Calculated properties

DD-r2SCAN gives Ti on Hf's site next to interstitial H in monoclinic HfO2 (P21/c) (net spin 1 μB at charge 0 and 0 μB at charge -1, in a metastable form at charge 0) (remark: one charge is never the lowest (negative U); a lower electronic state was found; one vibration describes it poorly; the host also self-traps holes; such barriers missed their lab check, and real ones can be far lower) a classical activation energy for hole capture at charge -1, from the CC diagram of 0.98 eV and an Eb (Marcus), hole capture, q = -1 of 0.31 eV.